Simulation summary

GGA-PBEsol run on La3AlO (Pm-3m), neutral Al-on-La antisite, 40-atom cell finished: density of states within about 0.4 eV of the Fermi level = 0.706 states/eV per atom